Relaxed structures from a DFT study of In on Ge's site at the Lomer edge dislocation in Ge (Fd-3m)

They can include metastable forms and reference structures, such as a clean host or a free molecule. Learned potentials proposed many of the starting structures, and made any amorphous part.

The defect in the dipole's cell (Ge559In, charge +1), relaxed in r2SCAN:
560
Lattice="19.962 -20.1924 -2.0262 19.9653 20.1924 1.9898 0 0 16.0607" pbc="T T T"
Ge 20.05 -18.036 -0.019
Ge 22.153 -16.593 -0.022
Ge 18.178 -16.54 -0.017
Ge 20.498 -12.269 -0.022
Ge 24.497 -12.282 -0.018
Ge 16.598 -12.206 -0.017
Ge 12.662 -12.079 -0.014
Ge 26.559 -10.862 -0.018
Ge 10.646 -10.762 -0.009
Ge 14.671 -10.762 -0.016
Ge 18.57 -10.789 -0.019
Ge 22.504 -10.818 -0.024
Ge 8.639 -6.776 -0.006
Ge 12.639 -6.775 -0.012
Ge 16.521 -6.608 -0.017
Ge 20.401 -6.485 -0.024
Ge 24.435 -6.446 -0.028
Ge 28.568 -6.299 -0.041
Ge 32.652 -6.3 -0.043
Ge 10.64 -5.482 -0.008
Ge 6.772 -5.271 -0.006
Ge 14.51 -5.269 -0.011
Ge 18.361 -5.053 -0.02
Ge 22.344 -5.026 -0.025
Ge 34.81 -4.952 -0.036
Ge 26.408 -4.949 -0.03
Ge 30.609 -4.734 -0.028
Ge 9.392 -1.317 -0.009
Ge 11.885 -1.318 -0.006
Ge 5.635 -0.825 -0.002
Ge 15.643 -0.824 -0.015
Ge 1.605 -0.746 0
Ge 19.679 -0.745 -0.02
Ge 23.727 -0.688 -0.025
Ge 37.493 -0.689 -0.037
Ge 27.808 -0.527 -0.016
Ge 33.417 -0.527 -0.022
Ge 19.68 -19.443 1.988
Ge 22.336 -15.163 1.989
Ge 18.368 -15.124 1.988
Ge 20.402 -13.693 1.986
Ge 24.422 -13.744 1.987
Ge 16.526 -13.576 1.991
Ge 10.641 -9.425 1.998
Ge 14.668 -9.422 1.991
Ge 18.572 -9.395 1.988
Ge 22.509 -9.365 1.983
Ge 26.576 -9.341 1.979
Ge 30.608 -9.331 1.977
Ge 8.624 -8.107 2.002
Ge 12.661 -8.106 1.997
Ge 16.599 -7.979 1.992
Ge 20.499 -7.913 1.985
Ge 24.508 -7.913 1.981
Ge 28.586 -7.816 1.972
Ge 10.639 -4.18 1.999
Ge 6.863 -3.909 2.002
Ge 14.415 -3.909 1.996
Ge 18.168 -3.637 1.986
Ge 22.158 -3.593 1.982
Ge 26.277 -3.488 1.979
Ge 34.945 -3.491 1.974
Ge 30.613 -3.243 1.991
Ge 8.865 -2.606 1.998
Ge 12.413 -2.607 2.002
Ge 5.186 -2.222 2.005
Ge 16.094 -2.22 1.993
Ge 20.052 -2.151 1.989
Ge 24.079 -2.104 1.985
Ge 37.141 -2.106 1.971
Ge 28.245 -1.957 1.98
Ge 32.978 -1.958 1.975
Ge 8.273 1.968 2.002
Ge 13.008 1.968 1.997
Ge 4.107 2.11 2.006
Ge 17.177 2.108 1.993
Ge 21.202 2.154 1.989
Ge 25.148 2.233 1.99
Ge 36.075 2.235 1.978
Ge 28.841 2.614 1.977
Ge 32.385 2.614 1.98
Ge 10.639 3.24 1.999
Ge 6.302 3.494 2.002
Ge 14.98 3.492 1.998
Ge 19.098 3.596 1.996
Ge 23.08 3.648 1.995
Ge 26.837 3.914 1.984
Ge 34.39 3.915 1.977
Ge 30.613 4.19 1.982
Ge 8.621 7.828 2.001
Ge 12.667 7.826 1.998
Ge 16.753 7.908 2.002
Ge 20.754 7.919 1.992
Ge 24.654 7.983 1.987
Ge 28.59 8.112 1.982
Ge 10.644 9.341 1.993
Ge 14.69 9.329 2.003
Ge 18.746 9.369 1.995
Ge 22.682 9.399 1.99
Ge 26.584 9.428 1.987
Ge 24.726 13.582 1.987
Ge 16.821 13.742 1.993
Ge 20.851 13.702 1.992
Ge 22.889 15.135 1.99
Ge 18.91 15.162 1.99
Ge 20.047 -18.038 3.997
Ge 22.149 -16.597 3.993
Ge 18.177 -16.541 3.992
Ge 20.5 -12.268 3.995
Ge 24.506 -12.271 3.991
Ge 16.599 -12.205 3.998
Ge 12.662 -12.079 4.002
Ge 10.645 -10.762 4.007
Ge 14.672 -10.762 4
Ge 18.572 -10.788 3.996
Ge 22.507 -10.816 3.991
Ge 26.572 -10.842 3.99
Ge 8.639 -6.776 4.009
Ge 12.639 -6.775 4.003
Ge 16.522 -6.608 3.998
Ge 20.402 -6.486 3.992
Ge 24.436 -6.446 3.989
Ge 28.564 -6.305 3.989
Ge 32.656 -6.307 3.986
Ge 10.64 -5.482 4.007
Ge 6.771 -5.271 4.01
Ge 14.51 -5.269 4.004
Ge 18.362 -5.053 3.996
Ge 22.344 -5.027 3.992
Ge 34.811 -4.951 3.984
Ge 26.408 -4.949 3.989
Ge 30.609 -4.768 3.987
Ge 9.392 -1.318 4.006
Ge 11.885 -1.318 4.009
Ge 5.634 -0.826 4.013
Ge 15.644 -0.825 4
Ge 1.603 -0.747 4.015
Ge 19.681 -0.745 3.995
Ge 23.729 -0.688 3.992
Ge 37.491 -0.69 3.98
Ge 27.832 -0.546 3.989
Ge 33.393 -0.547 3.983
Ge 7.861 0.551 4.01
Ge 13.417 0.551 4.004
Ge 3.758 0.692 4.013
Ge 17.525 0.691 4.001
Ge 21.574 0.748 3.998
Ge 25.607 0.833 3.994
Ge 35.62 0.833 3.98
Ge 29.366 1.324 3.985
Ge 31.861 1.323 3.987
Ge 10.642 4.775 4.008
Ge 6.437 4.957 4.01
Ge 14.849 4.954 4.005
Ge 18.913 5.027 4.004
Ge 22.885 5.064 3.998
Ge 26.742 5.275 3.99
Ge 34.48 5.277 3.984
Ge 30.612 5.492 3.986
Ge 8.593 6.309 4.008
Ge 12.691 6.308 4.005
Ge 16.825 6.445 4.008
Ge 20.85 6.494 4.002
Ge 24.73 6.614 3.996
Ge 28.612 6.783 3.991
Ge 32.614 6.784 3.985
Ge 14.678 10.849 4.001
Ge 18.744 10.822 4.002
Ge 22.68 10.794 3.997
Ge 26.58 10.768 3.994
Ge 24.653 12.211 3.995
Ge 16.744 12.275 4.001
Ge 20.752 12.275 3.999
Ge 12.667 12.375 3.996
Ge 19.095 16.595 4
Ge 23.078 16.551 3.998
Ge 21.2 18.039 3.996
Ge 19.68 -19.445 6.004
Ge 22.335 -15.163 5.998
Ge 18.363 -15.13 6.003
Ge 20.399 -13.697 6
Ge 24.421 -13.744 5.994
Ge 16.526 -13.577 6.005
Ge 10.641 -9.425 6.013
Ge 14.668 -9.422 6.007
Ge 18.572 -9.395 6.004
Ge 22.509 -9.364 5.999
Ge 26.576 -9.341 6
Ge 30.608 -9.331 5.998
Ge 8.624 -8.107 6.018
Ge 12.661 -8.106 6.012
Ge 16.599 -7.978 6.007
Ge 20.499 -7.913 6.001
Ge 24.509 -7.913 5.999
Ge 28.586 -7.816 6.005
Ge 10.639 -4.18 6.014
Ge 6.863 -3.909 6.017
Ge 14.415 -3.909 6.011
Ge 18.168 -3.637 6.002
Ge 22.159 -3.593 5.999
Ge 26.277 -3.488 5.998
Ge 34.945 -3.491 5.994
Ge 30.613 -3.242 5.982
Ge 8.865 -2.606 6.014
Ge 12.413 -2.607 6.017
Ge 5.186 -2.222 6.02
Ge 16.094 -2.22 6.009
Ge 20.052 -2.151 6.005
Ge 24.079 -2.103 6.002
Ge 37.141 -2.106 5.988
Ge 28.245 -1.957 5.998
Ge 32.978 -1.958 5.992
Ge 8.273 1.967 6.017
Ge 13.008 1.967 6.011
Ge 4.106 2.109 6.021
Ge 17.177 2.108 6.007
Ge 21.203 2.152 6.004
Ge 25.149 2.232 5.995
Ge 36.074 2.235 5.982
Ge 28.841 2.614 5.991
Ge 32.385 2.614 5.995
Ge 10.639 3.238 6.014
Ge 6.302 3.494 6.016
Ge 14.979 3.491 6.012
Ge 19.1 3.592 6.01
Ge 23.081 3.647 6.004
Ge 26.837 3.913 5.998
Ge 34.389 3.915 5.99
Ge 30.614 4.189 5.992
Ge 8.622 7.83 6.015
Ge 12.667 7.829 6.013
Ge 16.745 7.918 6.011
Ge 20.752 7.92 6.008
Ge 24.653 7.984 6.002
Ge 28.59 8.112 5.998
Ge 10.644 9.342 6.014
Ge 14.677 9.347 6.011
Ge 18.744 9.371 6.01
Ge 22.68 9.4 6.005
Ge 26.583 9.428 6.003
Ge 24.725 13.582 6.003
Ge 16.82 13.741 6.01
Ge 20.85 13.701 6.008
Ge 22.888 15.134 6.005
Ge 18.91 15.162 6.007
Ge 20.048 -18.037 8.012
Ge 22.151 -16.594 8.007
Ge 18.172 -16.546 8.011
Ge 20.497 -12.27 8.008
Ge 24.497 -12.282 8
Ge 16.598 -12.207 8.013
Ge 12.662 -12.081 8.017
Ge 26.559 -10.862 7.997
Ge 10.645 -10.763 8.021
Ge 14.671 -10.764 8.014
Ge 18.57 -10.79 8.011
Ge 22.503 -10.819 8.005
Ge 8.639 -6.776 8.025
Ge 12.639 -6.775 8.018
Ge 16.521 -6.608 8.014
Ge 20.401 -6.485 8.007
Ge 24.435 -6.445 8.007
Ge 28.568 -6.299 8.018
Ge 32.652 -6.3 8.015
Ge 10.64 -5.482 8.023
Ge 6.772 -5.27 8.025
Ge 14.51 -5.269 8.02
Ge 18.361 -5.053 8.011
Ge 22.344 -5.026 8.009
Ge 34.81 -4.952 8.004
Ge 26.408 -4.949 8.008
Ge 30.61 -4.734 8.001
Ge 9.392 -1.317 8.021
Ge 11.885 -1.318 8.024
Ge 5.634 -0.825 8.028
Ge 15.643 -0.824 8.015
Ge 1.604 -0.746 8.03
Ge 19.679 -0.745 8.01
Ge 23.728 -0.688 8.009
Ge 37.492 -0.69 7.997
Ge 27.809 -0.527 7.995
Ge 33.417 -0.527 7.988
Ge 7.862 0.552 8.025
Ge 13.417 0.551 8.019
Ge 3.759 0.692 8.028
Ge 17.524 0.691 8.016
Ge 21.573 0.747 8.014
Ge 25.598 0.842 7.999
Ge 35.628 0.843 7.985
Ge 29.366 1.322 7.998
Ge 31.862 1.322 8
Ge 10.642 4.774 8.021
Ge 6.437 4.956 8.023
Ge 14.849 4.954 8.018
Ge 18.914 5.026 8.014
Ge 22.89 5.058 8.013
Ge 26.741 5.273 8.004
Ge 34.48 5.275 7.999
Ge 30.612 5.488 8.001
Ge 8.592 6.309 8.022
Ge 12.691 6.308 8.02
Ge 16.826 6.444 8.015
Ge 20.853 6.49 8.016
Ge 24.73 6.613 8.01
Ge 28.612 6.78 8.006
Ge 32.613 6.781 7.999
Ge 14.678 10.849 8.022
Ge 18.744 10.823 8.018
Ge 22.68 10.794 8.012
Ge 26.58 10.768 8.01
Ge 24.653 12.211 8.011
Ge 16.744 12.276 8.019
Ge 20.752 12.275 8.015
Ge 12.667 12.375 8.028
Ge 19.095 16.595 8.016
Ge 23.078 16.551 8.013
Ge 21.199 18.039 8.012
Ge 30.614 -3.137 9.946
Ge 19.678 -19.444 10.019
Ge 22.337 -15.161 10.016
Ge 18.364 -15.13 10.018
Ge 20.4 -13.697 10.016
Ge 24.424 -13.741 10.013
Ge 16.526 -13.578 10.021
Ge 10.641 -9.426 10.028
Ge 14.666 -9.423 10.021
Ge 18.569 -9.396 10.018
Ge 22.505 -9.366 10.012
Ge 26.561 -9.364 9.996
Ge 30.607 -9.326 10.015
Ge 8.625 -8.108 10.033
Ge 12.66 -8.107 10.027
Ge 16.596 -7.979 10.022
Ge 20.495 -7.914 10.016
Ge 24.503 -7.917 10.014
Ge 28.551 -7.846 10.016
Ge 10.639 -4.18 10.03
Ge 6.863 -3.909 10.033
Ge 14.415 -3.908 10.026
Ge 18.167 -3.636 10.017
Ge 22.158 -3.59 10.014
Ge 26.288 -3.489 10.018
Ge 34.934 -3.491 10.014
Ge 8.866 -2.606 10.029
Ge 12.413 -2.606 10.032
Ge 5.186 -2.221 10.035
Ge 16.094 -2.219 10.023
Ge 20.052 -2.15 10.019
Ge 24.086 -2.107 10.017
Ge 37.134 -2.109 10.004
Ge 28.252 -1.937 9.983
Ge 32.971 -1.937 9.976
Ge 8.273 1.968 10.032
Ge 13.008 1.968 10.027
Ge 4.106 2.11 10.036
Ge 17.178 2.108 10.023
Ge 21.203 2.153 10.019
Ge 25.156 2.224 10.016
Ge 36.067 2.226 10.004
Ge 28.841 2.611 10.006
Ge 32.385 2.611 10.01
Ge 10.639 3.24 10.029
Ge 6.302 3.494 10.031
Ge 14.98 3.492 10.027
Ge 19.099 3.595 10.025
Ge 23.086 3.642 10.023
Ge 26.838 3.912 10.012
Ge 34.389 3.913 10.005
Ge 30.613 4.187 10.009
Ge 8.621 7.828 10.029
Ge 12.667 7.826 10.027
Ge 16.754 7.907 10.02
Ge 20.755 7.917 10.022
Ge 24.654 7.982 10.017
Ge 28.591 8.11 10.012
Ge 10.644 9.341 10.034
Ge 14.691 9.329 10.019
Ge 18.747 9.368 10.024
Ge 22.682 9.399 10.019
Ge 26.584 9.427 10.017
Ge 24.725 13.582 10.018
Ge 16.821 13.743 10.028
Ge 20.851 13.702 10.023
Ge 22.889 15.135 10.021
Ge 18.91 15.162 10.024
Ge 20.048 -18.037 12.026
Ge 22.151 -16.594 12.023
Ge 18.172 -16.546 12.025
Ge 20.498 -12.27 12.024
Ge 24.503 -12.275 12.021
Ge 16.598 -12.207 12.028
Ge 12.662 -12.081 12.032
Ge 10.646 -10.763 12.037
Ge 14.671 -10.763 12.03
Ge 18.57 -10.79 12.026
Ge 22.505 -10.818 12.021
Ge 26.566 -10.85 12.02
Ge 8.641 -6.776 12.04
Ge 12.637 -6.776 12.033
Ge 16.514 -6.609 12.029
Ge 20.383 -6.486 12.022
Ge 24.4 -6.442 12.019
Ge 28.481 -6.362 12.019
Ge 32.739 -6.364 12.016
Ge 10.64 -5.482 12.038
Ge 6.776 -5.27 12.04
Ge 14.506 -5.269 12.035
Ge 18.35 -5.053 12.026
Ge 22.32 -5.028 12.022
Ge 26.376 -4.975 12.02
Ge 34.842 -4.978 12.014
In 30.61 -4.77 12.017
Ge 9.392 -1.317 12.037
Ge 11.885 -1.318 12.039
Ge 5.633 -0.825 12.043
Ge 15.644 -0.824 12.03
Ge 1.602 -0.746 12.045
Ge 19.682 -0.745 12.026
Ge 23.732 -0.689 12.022
Ge 37.487 -0.69 12.01
Ge 27.84 -0.552 12.019
Ge 33.385 -0.552 12.014
Ge 7.861 0.552 12.04
Ge 13.417 0.552 12.035
Ge 3.757 0.692 12.043
Ge 17.526 0.692 12.031
Ge 21.576 0.747 12.028
Ge 25.616 0.828 12.024
Ge 35.611 0.828 12.011
Ge 29.367 1.323 12.015
Ge 31.86 1.322 12.018
Ge 10.642 4.776 12.037
Ge 6.436 4.956 12.039
Ge 14.849 4.954 12.034
Ge 18.912 5.028 12.031
Ge 22.889 5.058 12.028
Ge 26.742 5.272 12.02
Ge 34.48 5.274 12.014
Ge 30.612 5.487 12.017
Ge 8.591 6.309 12.038
Ge 12.693 6.308 12.035
Ge 16.824 6.447 12.034
Ge 20.852 6.491 12.031
Ge 24.731 6.612 12.025
Ge 28.612 6.779 12.021
Ge 32.613 6.78 12.014
Ge 14.693 10.826 12.018
Ge 18.749 10.822 12.031
Ge 22.683 10.793 12.027
Ge 26.582 10.767 12.024
Ge 24.655 12.211 12.025
Ge 12.701 12.345 12.04
Ge 16.75 12.272 12.034
Ge 20.757 12.274 12.03
Ge 19.095 16.598 12.031
Ge 23.078 16.552 12.029
Ge 21.199 18.039 12.026
Ge 19.681 -19.444 14.034
Ge 22.337 -15.161 14.031
Ge 18.363 -15.129 14.033
Ge 20.4 -13.697 14.031
Ge 24.424 -13.741 14.029
Ge 16.526 -13.576 14.036
Ge 10.641 -9.426 14.043
Ge 14.667 -9.423 14.037
Ge 18.569 -9.396 14.034
Ge 22.505 -9.365 14.029
Ge 26.561 -9.364 14.044
Ge 30.608 -9.327 14.021
Ge 8.625 -8.108 14.048
Ge 12.66 -8.106 14.042
Ge 16.597 -7.979 14.037
Ge 20.495 -7.914 14.031
Ge 24.503 -7.916 14.026
Ge 28.551 -7.847 14.022
Ge 10.639 -4.18 14.045
Ge 6.863 -3.908 14.048
Ge 14.415 -3.908 14.041
Ge 18.167 -3.636 14.032
Ge 22.158 -3.59 14.028
Ge 26.287 -3.489 14.02
Ge 34.934 -3.492 14.016
Ge 8.866 -2.605 14.044
Ge 12.413 -2.606 14.047
Ge 16.094 -2.219 14.039
Ge 20.052 -2.15 14.036
Ge 24.086 -2.107 14.03
Ge 37.134 -2.109 14.017
Ge 8.273 1.968 14.048
Ge 13.008 1.968 14.042
Ge 17.178 2.108 14.038
Ge 21.203 2.153 14.034
Ge 25.156 2.224 14.03
Ge 36.068 2.227 14.018
Ge 28.841 2.611 14.023
Ge 32.385 2.611 14.026
Ge 10.639 3.24 14.044
Ge 6.302 3.494 14.047
Ge 14.98 3.492 14.043
Ge 19.099 3.595 14.041
Ge 23.086 3.642 14.037
Ge 26.838 3.912 14.03
Ge 34.389 3.913 14.022
Ge 30.614 4.187 14.026
Ge 8.62 7.828 14.045
Ge 12.668 7.827 14.043
Ge 16.748 7.914 14.041
Ge 20.754 7.918 14.038
Ge 24.654 7.983 14.032
Ge 28.59 8.11 14.028
Ge 10.644 9.338 14.044
Ge 14.683 9.34 14.042
Ge 18.746 9.37 14.04
Ge 22.682 9.399 14.035
Ge 26.584 9.427 14.033
Ge 24.733 13.581 14.033
Ge 16.856 13.745 14.041
Ge 20.868 13.702 14.038
Ge 22.9 15.135 14.035
Ge 18.934 15.16 14.037
Ge 30.612 -3.137 14.088
Ge 5.186 -2.221 14.051
Ge 28.252 -1.937 14.058
Ge 32.971 -1.937 14.053
Ge 4.106 2.11 14.051
Ge 17.524 0.692 16.047
Ge 21.572 0.747 16.043
Ge 25.598 0.842 16.049
Ge 35.629 0.843 16.036
Ge 29.366 1.322 16.033
Ge 31.861 1.322 16.035
Ge 18.912 5.029 16.047
Ge 22.889 5.059 16.042
Ge 26.741 5.274 16.035
Ge 34.481 5.275 16.03
Ge 30.612 5.488 16.032
Ge 16.824 6.448 16.05
Ge 20.852 6.491 16.046
Ge 24.73 6.613 16.041
Ge 28.612 6.78 16.037
Ge 32.613 6.781 16.03
Ge 18.748 10.822 16.048
Ge 22.683 10.793 16.043
Ge 26.581 10.768 16.04
Ge 24.655 12.211 16.041
Ge 12.7 12.345 16.045
Ge 16.75 12.272 16.046
Ge 20.757 12.274 16.044
Ge 19.095 16.598 16.045
Ge 23.078 16.552 16.044
Ge 21.199 18.039 16.042
Ge 7.862 0.552 16.056
Ge 13.417 0.552 16.05
Ge 3.759 0.693 16.059
Ge 10.642 4.776 16.052
Ge 6.436 4.956 16.055
Ge 14.849 4.954 16.05
Ge 8.591 6.309 16.053
Ge 12.693 6.308 16.05
Ge 14.692 10.827 16.065
